First-principles data

Task: estimate the DFT-PBEsol result for Sc<sub>3</sub>AlO<sub>6</sub> (R3, no. 146).
Answer: mean atomic volume 10.7 A^3/atom

Task: estimate the DFT-PBEsol result for fct FePt (+0.5% (001) biaxial strain).
Answer: strain component in the direction normal to (001) -0.515 %

Q: What does PBE+U give for Mn4VO8 (C2/m)?
A: The highest spin magnetic moment among all atomic sites is 4.580 Bohr magnetons.

Task: estimate the MACE-MPA-0 (machine-learned potential) result for Mg2CdZnO4 (C2/m).
Answer: shear modulus (VRH average) 68.81 GPa, Young's modulus (Voigt–Reuss–Hill average) 178.4 GPa, ω<sub>max</sub>(Γ) of the simulation cell 581.2 cm⁻¹ and ΔE vs. P4/mmm order -30.08 meV per atom